DFT results

Task: estimate the DFT-HSE06 result for a Hf atom (bonded to 6 O at 1.94 to 2.20 Å; 2.8 Å from the defect's centre; 3.1 Å into the amorphous HfO2 from the SiO2/HfO2 interface nearest the channel's lower face) at interstitial H (charge +1; 1.0 Å into the amorphous HfO2 from the SiO2/HfO2 interface nearest the channel's lower face) in a stack of Si(110)/SiO2/HfO2 stack (remark: one small model of the interface).
Answer: IAO atomic charge of hafnium in the electronic ground state 1.63 e